Relaxed structures from a DFT study of RuCl4 adsorbed on Ru/Si-terminated CsCl-type RuSi(110) precovered with 16.5 Ru per nm²

They can include metastable forms and reference structures, such as a clean host or a free molecule. Learned potentials proposed many of the starting structures, and made any amorphous part.

A slab (Cl4Ru49Si32), relaxed in rev-vdW-DF2 with the first 32 atoms held:
85
Lattice="10.1525 0 0 -3.3842 9.5719 0 0 0 25" pbc="T T F"
Ru 0.846 1.196 6
Si 3.384 1.196 6
Ru 5.922 1.196 6
Si 8.46 1.196 6
Si 0 3.59 6
Ru 2.538 3.59 6
Si 5.076 3.59 6
Ru 7.614 3.59 6
Ru -0.846 5.982 6
Si 1.692 5.982 6
Ru 4.23 5.982 6
Si 6.768 5.982 6
Si -1.692 8.375 6
Ru 0.846 8.375 6
Si 3.384 8.375 6
Ru 5.922 8.375 6
Si 0 0 8.072
Ru 2.538 0 8.072
Si 5.076 0 8.072
Ru 7.614 0 8.072
Ru -0.846 2.393 8.072
Si 1.692 2.393 8.072
Ru 4.23 2.393 8.072
Si 6.768 2.393 8.072
Si -1.692 4.786 8.072
Ru 0.846 4.786 8.072
Si 3.384 4.786 8.072
Ru 5.922 4.786 8.072
Ru -2.538 7.179 8.072
Si 0 7.179 8.072
Ru 2.538 7.179 8.072
Si 5.076 7.179 8.072
Ru 0.811 1.221 10.111
Si 3.386 1.19 10.146
Ru 5.886 1.22 10.12
Si 8.452 1.201 10.147
Si 0 3.594 10.148
Ru 2.564 3.573 10.125
Ru 7.64 3.568 10.135
Ru -0.871 6.004 10.135
Ru 4.204 5.999 10.125
Si 6.769 5.978 10.148
Si -1.684 8.371 10.147
Ru 0.882 8.352 10.12
Si 3.383 8.382 10.146
Ru 5.958 8.351 10.111
Si 5.075 3.583 10.162
Si 1.694 5.989 10.162
Ru 7.631 0.013 12.087
Ru 0.847 4.788 12.129
Ru 5.921 4.784 12.129
Ru -0.863 9.559 12.087
Si 0 0 12.161
Si 5.076 0 12.199
Si 1.725 2.417 12.166
Si -1.692 4.786 12.2
Si 3.384 4.786 12.245
Si 5.043 7.155 12.166
Ru -0.824 2.401 12.281
Ru 4.243 2.391 12.274
Si 6.779 2.371 12.255
Si -0.011 7.2 12.255
Ru 2.525 7.181 12.273
Ru 7.593 7.171 12.281
Ru 0.952 1.11 14.046
Ru 5.818 8.461 14.046
Ru 5.997 1.056 14.136
Ru 2.419 3.616 14.119
Ru 7.498 3.711 14.115
Ru -0.729 5.86 14.115
Ru 4.349 5.957 14.118
Ru 0.771 8.517 14.136
Ru 5.005 3.484 14.538
Ru 1.764 6.09 14.538
Ru 8.503 1.323 14.577
Ru -0.078 3.454 14.639
Ru 6.847 6.117 14.639
Ru -1.735 8.248 14.577
Ru 3.529 1.462 14.864
Ru 3.24 8.112 14.862
Ru 0.001 0 16.243
Cl 9.313 2.361 16.588
Cl -2.544 7.211 16.588
Cl 2.248 0.925 16.775
Cl 4.52 8.648 16.775

A slab (Cl4Ru49Si32), relaxed in rev-vdW-DF2 with the first 32 atoms held:
85
Lattice="10.1525 0 0 -3.3842 9.5719 0 0 0 25" pbc="T T F"
Ru 0.846 1.196 6
Si 3.384 1.196 6
Ru 5.922 1.196 6
Si 8.46 1.196 6
Si 0 3.59 6
Ru 2.538 3.59 6
Si 5.076 3.59 6
Ru 7.614 3.59 6
Ru -0.846 5.982 6
Si 1.692 5.982 6
Ru 4.23 5.982 6
Si 6.768 5.982 6
Si -1.692 8.375 6
Ru 0.846 8.375 6
Si 3.384 8.375 6
Ru 5.922 8.375 6
Si 0 0 8.072
Ru 2.538 0 8.072
Si 5.076 0 8.072
Ru 7.614 0 8.072
Ru -0.846 2.393 8.072
Si 1.692 2.393 8.072
Ru 4.23 2.393 8.072
Si 6.768 2.393 8.072
Si -1.692 4.786 8.072
Ru 0.846 4.786 8.072
Si 3.384 4.786 8.072
Ru 5.922 4.786 8.072
Ru -2.538 7.179 8.072
Si 0 7.179 8.072
Ru 2.538 7.179 8.072
Si 5.076 7.179 8.072
Ru 0.857 1.188 10.139
Ru 5.948 1.178 10.12
Si 8.46 1.192 10.143
Si 0.004 3.591 10.14
Ru 2.509 3.612 10.121
Si 5.057 3.583 10.134
Ru 7.589 3.607 10.143
Ru -0.82 5.964 10.118
Si 1.699 5.991 10.141
Ru 4.27 5.954 10.118
Si 6.769 6.003 10.134
Ru 0.825 8.39 10.092
Si 3.379 8.368 10.141
Ru 5.891 8.396 10.122
Si 3.387 1.184 10.166
Si -1.679 8.377 10.168
Ru 4.239 2.418 12.104
Ru 2.527 7.187 12.074
Ru 7.598 7.163 12.104
Si 5.083 0.001 12.227
Ru 7.631 0.022 12.234
Ru -0.847 2.398 12.19
Si 1.724 2.368 12.21
Si 6.75 2.4 12.207
Ru 0.831 4.765 12.23
Si 8.45 4.803 12.203
Si 0.003 7.174 12.231
Ru -0.794 9.537 12.226
Si -3.348 9.551 12.217
Si 3.348 4.794 12.264
Ru 5.87 4.826 12.276
Si 5.059 7.211 12.255
Ru 0.891 1.174 14.108
Ru 5.834 1.295 14.106
Ru 7.647 3.574 14.111
Ru -0.971 6.028 14.106
Ru 0.986 8.281 14.145
Ru 6.066 8.333 14.149
Ru 2.621 3.457 14.151
Ru 4.004 6.155 14.163
Ru 8.469 1.169 14.445
Ru 0.034 3.599 14.444
Ru 5.143 3.79 14.528
Ru 6.591 5.841 14.537
Ru 1.506 5.694 14.728
Ru 3.355 1.031 14.818
Ru -1.552 8.447 14.807
Ru 3.605 8.674 14.757
Ru 0.393 8.688 16.64
Cl 0.838 6.375 16.842
Cl 2.72 9.033 16.869
Cl 3.379 1.419 17.1
Cl -1.913 8.295 17.09

A slab (Cl4Ru49Si32), relaxed in rev-vdW-DF2 with the first 32 atoms held:
85
Lattice="10.1525 0 0 -3.3842 9.5719 0 0 0 25" pbc="T T F"
Ru 0.846 1.196 6
Si 3.384 1.196 6
Ru 5.922 1.196 6
Si 8.46 1.196 6
Si 0 3.59 6
Ru 2.538 3.59 6
Si 5.076 3.59 6
Ru 7.614 3.59 6
Ru -0.846 5.982 6
Si 1.692 5.982 6
Ru 4.23 5.982 6
Si 6.768 5.982 6
Si -1.692 8.375 6
Ru 0.846 8.375 6
Si 3.384 8.375 6
Ru 5.922 8.375 6
Si 0 0 8.072
Ru 2.538 0 8.072
Si 5.076 0 8.072
Ru 7.614 0 8.072
Ru -0.846 2.393 8.072
Si 1.692 2.393 8.072
Ru 4.23 2.393 8.072
Si 6.768 2.393 8.072
Si -1.692 4.786 8.072
Ru 0.846 4.786 8.072
Si 3.384 4.786 8.072
Ru 5.922 4.786 8.072
Ru -2.538 7.179 8.072
Si 0 7.179 8.072
Ru 2.538 7.179 8.072
Si 5.076 7.179 8.072
Ru 0.81 1.219 10.118
Si 3.384 1.184 10.15
Ru 5.894 1.212 10.12
Ru 2.557 3.576 10.126
Si 5.082 3.589 10.15
Ru 7.636 3.565 10.117
Ru -0.866 5.994 10.134
Si 1.69 5.971 10.136
Ru 4.207 5.996 10.114
Ru 0.875 8.35 10.123
Si 3.392 8.384 10.142
Ru 5.946 8.358 10.112
Si 8.442 1.202 10.167
Si -0.016 3.586 10.15
Si 6.766 5.981 10.157
Si -1.694 8.365 10.176
Ru 2.523 0.003 12.113
Si 1.74 2.418 12.14
Ru 5.918 4.758 12.099
Ru 4.241 9.552 12.115
Si 5.093 0.019 12.178
Ru 0.842 4.79 12.156
Si 8.456 4.79 12.222
Ru 2.542 7.143 12.231
Si -0.032 7.186 12.217
Si 5.064 7.172 12.193
Si 6.759 9.564 12.155
Ru -0.857 2.423 12.269
Ru 4.267 2.385 12.26
Si 6.809 2.397 12.294
Si 3.417 4.8 12.27
Ru 7.583 7.17 12.264
Ru 0.879 1.176 14.017
Ru 5.971 1.108 14.135
Ru 2.421 3.585 14.102
Ru -0.81 5.958 14.133
Ru 0.849 8.426 14.051
Ru 5.912 8.508 14.112
Ru 7.458 3.816 14.171
Ru 4.502 5.948 14.161
Ru 4.966 3.49 14.549
Ru 1.79 6.024 14.456
Ru -0.074 3.547 14.587
Ru -1.653 8.362 14.612
Ru 3.501 1.395 14.713
Ru 8.539 1.403 14.735
Ru 3.246 8.055 14.672
Ru 6.923 6.267 14.947
Ru 0.106 0.041 16.179
Cl 6.787 0.203 16.281
Cl 2.739 0.041 16.526
Cl -0.536 2.421 16.65
Cl 6.768 7.332 16.994

A slab (Cl4Ru49Si32), relaxed in rev-vdW-DF2 with the first 32 atoms held:
85
Lattice="10.1525 0 0 -3.3842 9.5719 0 0 0 25" pbc="T T F"
Ru 0.846 1.196 6
Si 3.384 1.196 6
Ru 5.922 1.196 6
Si 8.46 1.196 6
Si 0 3.59 6
Ru 2.538 3.59 6
Si 5.076 3.59 6
Ru 7.614 3.59 6
Ru -0.846 5.982 6
Si 1.692 5.982 6
Ru 4.23 5.982 6
Si 6.768 5.982 6
Si -1.692 8.375 6
Ru 0.846 8.375 6
Si 3.384 8.375 6
Ru 5.922 8.375 6
Si 0 0 8.072
Ru 2.538 0 8.072
Si 5.076 0 8.072
Ru 7.614 0 8.072
Ru -0.846 2.393 8.072
Si 1.692 2.393 8.072
Ru 4.23 2.393 8.072
Si 6.768 2.393 8.072
Si -1.692 4.786 8.072
Ru 0.846 4.786 8.072
Si 3.384 4.786 8.072
Ru 5.922 4.786 8.072
Ru -2.538 7.179 8.072
Si 0 7.179 8.072
Ru 2.538 7.179 8.072
Si 5.076 7.179 8.072
Ru 0.817 1.213 10.135
Si 3.38 1.196 10.148
Ru 5.888 1.222 10.111
Si 8.467 1.19 10.146
Si 0.004 3.591 10.149
Ru 2.567 3.573 10.135
Si 5.069 3.596 10.147
Ru 7.649 3.565 10.111
Ru -0.87 6.002 10.126
Ru 4.196 6.009 10.121
Si 6.762 5.981 10.146
Ru 5.957 8.35 10.12
Ru 0.87 8.356 10.125
Si 3.391 8.377 10.146
Si 1.698 5.986 10.162
Si -1.698 8.372 10.162
Ru 7.622 0.02 12.086
Ru 0.848 4.788 12.129
Ru 5.916 4.766 12.087
Ru -0.848 9.571 12.129
Si 1.692 2.393 12.201
Si 6.769 2.393 12.16
Si -1.68 4.825 12.169
Si 0 7.18 12.246
Si 5.076 7.179 12.201
Si 1.68 9.534 12.168
Si 10.128 0.004 12.255
Ru -0.846 2.417 12.282
Ru 4.23 2.37 12.281
Si 3.409 4.782 12.254
Ru 2.544 7.168 12.274
Ru 7.609 7.191 12.274
Ru 6.039 1.127 14.045
Ru 7.497 3.659 14.046
Ru 1 1.126 14.116
Ru 2.384 3.661 14.115
Ru -0.779 5.879 14.12
Ru 4.387 5.958 14.136
Ru 5.765 8.4 14.137
Ru 0.779 8.48 14.12
Ru 1.769 6.089 14.539
Ru -1.77 8.27 14.539
Ru 3.484 1.316 14.637
Ru 8.566 1.28 14.579
Ru -0.1 3.471 14.638
Ru 4.971 3.506 14.578
Ru 6.968 6.206 14.86
Ru 3.184 8.153 14.861
Ru 6.768 2.393 16.245
Cl 4.26 2.401 16.588
Cl 9.276 2.388 16.588
Cl 6.893 4.819 16.773
Cl 3.263 9.542 16.774

A slab (Cl4Ru49Si32), relaxed in rev-vdW-DF2 with the first 32 atoms held:
85
Lattice="10.1525 0 0 -3.3842 9.5719 0 0 0 25" pbc="T T F"
Ru 0.846 1.196 6
Si 3.384 1.196 6
Ru 5.922 1.196 6
Si 8.46 1.196 6
Si 0 3.59 6
Ru 2.538 3.59 6
Si 5.076 3.59 6
Ru 7.614 3.59 6
Ru -0.846 5.982 6
Si 1.692 5.982 6
Ru 4.23 5.982 6
Si 6.768 5.982 6
Si -1.692 8.375 6
Ru 0.846 8.375 6
Si 3.384 8.375 6
Ru 5.922 8.375 6
Si 0 0 8.072
Ru 2.538 0 8.072
Si 5.076 0 8.072
Ru 7.614 0 8.072
Ru -0.846 2.393 8.072
Si 1.692 2.393 8.072
Ru 4.23 2.393 8.072
Si 6.768 2.393 8.072
Si -1.692 4.786 8.072
Ru 0.846 4.786 8.072
Si 3.384 4.786 8.072
Ru 5.922 4.786 8.072
Ru -2.538 7.179 8.072
Si 0 7.179 8.072
Ru 2.538 7.179 8.072
Si 5.076 7.179 8.072
Ru 0.812 1.221 10.122
Ru 5.882 1.22 10.12
Si 8.447 1.204 10.15
Si -0.006 3.595 10.149
Ru 2.561 3.574 10.129
Si 5.078 3.586 10.149
Ru 7.642 3.565 10.123
Ru -0.864 5.999 10.133
Ru 4.204 5.997 10.114
Si 6.771 5.979 10.148
Ru 0.874 8.353 10.131
Si 3.385 8.38 10.143
Ru 5.954 8.354 10.107
Si 3.379 1.187 10.153
Si 1.695 5.982 10.16
Si -1.692 8.366 10.168
Ru 7.636 0.007 12.084
Ru 0.847 4.792 12.144
Ru 5.917 4.758 12.097
Ru -0.87 9.562 12.121
Si 5.093 0.013 12.177
Si 1.725 2.421 12.167
Si -1.686 4.801 12.206
Si 5.052 7.145 12.161
Si -0.021 7.192 12.245
Si 6.765 9.57 12.163
Ru -0.843 2.419 12.277
Ru 4.238 2.388 12.275
Si 6.793 2.387 12.276
Si 3.399 4.795 12.26
Ru 2.548 7.16 12.257
Ru 7.589 7.165 12.263
Ru 0.9 1.165 14.042
Ru 5.833 8.461 14.049
Ru 6.003 1.058 14.128
Ru 2.417 3.612 14.119
Ru 7.475 3.81 14.143
Ru -0.77 5.931 14.136
Ru 4.442 5.932 14.133
Ru 0.862 8.465 14.088
Ru 4.99 3.458 14.536
Ru 1.781 6.063 14.513
Ru 8.483 1.356 14.588
Ru -0.096 3.495 14.637
Ru -1.7 8.344 14.59
Ru 3.521 1.413 14.757
Ru 6.921 6.223 14.85
Ru 3.267 8.078 14.83
Ru 6.6 9.437 16.227
Cl 2.356 0.247 16.523
Cl -0.805 2.366 16.59
Cl 4.289 8.801 16.803
Cl 7.024 7.099 16.978
